Compound; Case; Method; Remark; Result
amorphous InGaZnO4 with 6.9 OH per nm²; "surface Ga atom (bonded to 5 O; 4.4 Å below the adsorbate-free surface's top heavy atom) beside intact adsorbed SiHCl3, coverage 0.86 per nm²"; r2SCAN+rVV10; "one small patch, and a learned potential made the glass; the surface is metastable, as it has a lower form; at best metastable, as a reacted form is lower; a bond of the surface opens"; "shortest bond length Ga-O 1.85 Å; longest bond length Ga-O 1.99 Å"
(101) surface of α-cristobalite SiO2 with a single-silanol density of 4.9 nm⁻²; "Ga atom (in C2H8GaHfO3; bonded to 2 O and 2 C) of the adsorbed product of the step Hf-O-H* + GaMe3 → Hf-O-GaMe2* + CH4 (earlier: HfCl4 binds at O-H and loses Cl as HCl, then H2O replaces the grafted group's Cl with OH, releasing HCl (three times)), coverage = 0.61/nm2"; r2SCAN+rVV10; the product may have lower forms; "shortest bond length Ga-O 1.91 Å; longest bond length Ga-O 2.12 Å; bond length Ga-C 1.95 Å; height above the adsorbate-free surface's top heavy atom 2.8 Å"